DFT results

[HSE06] t-HfO2, point defect Ni(Hf), with the pure elements as reservoirs (remark: an unsure finite-size correction; a hybrid suits this metal reservoir poorly; not checked against measurements): ΔEf(q = +6) with the Fermi energy at the VBM = 0.61 eV
[HSE06] SiO2 on relaxed Si0.25Ge0.75(001), Ge atom (bonded to 1 Si at 2.36 Å and 2 Ge at 2.46 to 2.47 Å; 0.0 Å from the defect's centre; 0.5 Å into the Si0.25Ge0.75 from the interface) at a Ge dangling bond (backed by two Ge and one Si) (charge 0; spin moment 1 μB; 0.5 Å into the Si0.25Ge0.75 from the interface) in a stack (remark: one small model of the interface; the alloy is an ordered stand-in): q_Ge (IAO, ground state) = -0.06 e